First-principles data

Formula	System	Functional	Remark	Outward kinetic energy left to the HfF2O once it has escaped (estimated after a recoil of 14.26 eV) [eV]
fluorinated monoclinic HfO2(001), with 7.6 bridging F per nm²	recoil ejection of HfF from the surface, kick along the outward normal to the group HfF as a whole with ligands that it shared with its neighbours, which has 4 Hf-O, 1 Hf-F and 1 F-Hf bonds to the surface and whose Hf lies 1.13 Å below the highest atom, 1.06 nm² cell at 0 K	r²SCAN molecular dynamics	not checked against measurements; may be off, as the trajectory didn't conserve energy well	0.26